Compound; Symmetry; System; Functional; Remark; Result
YMnC2(11-20) slab; P63/mmc; 6.7 Å thin film; HSE; doubtful: it includes the strain energy of another functional's geometry; surface formation energy 1.8 J/m2
MnSi2; -; (001) thin film, ca. 15 Å thick, outermost silicon exchanged for gold; HSEsol; -; net magnetic moment μ 0.7 Bohr magnetons per atom
Mg6AuZn; I4/mmm; (100) surface, 9.1 Å film; HSE; -; DOS near EF (about ±0.2 eV) 0.260 states/eV per atom
ordered InAs0.4Sb0.6; C2/m; -; r²SCAN; -; DOS near EF (about ±0.4 eV) 0.475 states/eV per atom
Pd3Nb6S16Br2; P1; intermediate defect pair; rVV10; -; DOS near EF (about ±0.4 eV) 0.250 states/eV per atom
KBaSb(110) slab; F-43m; 14.4 Å thin film; HSE; -; valence band maximum below the vacuum level 3.3 eV
CaMgP; I4/mmm; -; LDA; without LO-TO splitting; highest Γ-point phonon frequency 314 cm^-1
Hf2TiPd4As4; P1; zirconium replacing hafnium (15-fold site), site fraction 1/6; HSE; doubtful: it includes the strain energy of another functional's geometry; ΔE_sub -0.3 eV
CoCu2Al(11-20) slab; R3m; 6.5 Å thin film; r²SCAN; -; electron work function 4.4 eV
Ti2PtCuAl2; P-6m2; (11-20) surface, 6.5 Å film; MS-B86bl; doubtful: it includes the strain energy of another functional's geometry; surface formation energy 1.9 J/m2
AcTlSe2; R-3m; -; MACE-MPA-0 (machine-learned potential); -; min. optical phonon freq. at Γ (imag. as negative) 30.05 cm^-1
MgVO3; Cmcm; -; mBJ; -; largest local spin magnetic moment μ_spin 0.923 μ_B
RuPdO4; Cmmm; -; r²SCAN+rVV10; -; DOS near EF (about ±0.2 eV) 0.596 states/eV per atom
BiSb7O12; P1; -; evGW@r²SCAN; -; computed E_gap 3.5 eV
Zr4PtZn(100) slab; C2/m; 16.3 Å thin film; GGA-PBEsol; -; DOS near EF (about ±0.2 eV) 1.114 states/eV per atom
Y4SnPTe2; P2/m; sulfur replacing tellurium (site 1 of 2), site fraction 1/8; r²SCAN; -; "unit-cell parameter a 7.388 Å; unit cell dimension b 4.252 Å; length of lattice vector c 7.464 Å; average nearest-neighbor distance at the 6-coordinate dopant site 3.048 Å; relative change in volume per atom -1.544 %"
Ba5In2Sn; Fmmm; -; GGA-PBEsol; -; DOS near EF (about ±0.4 eV) 1.078 states/eV per atom
Au9AgIn2; P4/mmm; neutral Ag interstitial, 24-atom cell, from the pure elements; SG4; doubtful: it includes the strain energy of another functional's geometry; formation energy 3.1 eV
Ba2AuCu(11-20) slab; R3m; 11.4 Å thin film; LDA; -; DOS near EF (about ±0.2 eV) 0.691 states/eV per atom
full-Heusler Co2FeAl; -; vanadium replacing aluminum, dopant: V, 12.5%; GGA-PBEsol; -; "unit-cell parameter a 5.632 Å; average nearest-neighbor distance at the 8-coordinate dopant site 2.411 Å; relative change in volume per atom 0.290 %"
YbScBi4O8I2; I4/mmm; -; r²SCAN; -; formation enthalpy -1.9 eV atom⁻¹
Au4InSnSb2; I4/mmm; -; optB88-vdW; -; computed E_gap 0.0 eV
B2 VRu; Pm-3m; Fe substituting for V, 12.5% Fe; PBEsol+DMFT; -; "largest long-lived d-shell local moment in the paramagnetic state 2.705 μ_B; largest instantaneous d-shell moment m_inst 2.897 μ_B"
Ba2HfS2Se2; I4/mmm; (100) surface, 12.3 Å film; r²SCAN+rVV10; -; valence band maximum below the vacuum level 4.6 eV